r2SCAN+rVV10 predicts that the reaction O-SiHCl2* + H2O → O-SiCl2(OH)* + H2 (co-reactant's ligand exchange; following O-H* + SiHCl3 → O-SiHCl2* + HCl; the grafted Si is bonded to one O of the surface) on α-cristobalite SiO2(101) with 4.9 single silanols per nm² (1.63 nm² cell) (remark: charges from the smooth valence density) has an atoms-in-molecules (Bader) charge on the reacting silicon in the activated complex of 3.04 e. r2SCAN+rVV10 predicts that the reaction O-Si(OEt)3* + H2O → O-Si(OH)(OEt)2* + EtOH (co-reactant's ligand exchange; following O-H* + Si(OEt)4 → O-Si(OEt)3* + EtOH; the grafted Si is bonded to one O of the surface) on hydroxylated α-Al2O3(0001), with 15.3 bridging OH per nm² (periodic cell with a 1.37 nm² cross section) (remark: charges from the smooth valence density) has an atoms-in-molecules (Bader) charge on the reacting silicon in the activated complex of 3.23 e. r2SCAN+rVV10 gives the etch step (*N)SiF3 + H2S(g) → *NH + SiF3(SH)(g) (H2S breaking the last Si-N back bond; once the site has reacted with 2 HF; the site also has a dative bond) on β-Si3N4(0001) slab capped with 6.0 NH2/nm² and 6.0 NH/nm² (periodic slab with a lateral area of 1.50 nm²) (remark: other bonds change too; the reference surface relaxed to a lower form; charges from the smooth valence density) a Bader charge QB (reacting Si, TS) of 3.22 e, a Bader charge QB (reacting N, TS) of -2.12 e, a Bader charge QB (reacting S, TS) of -0.49 e and a Bader charge QB (reacting H, TS) of 0.37 e.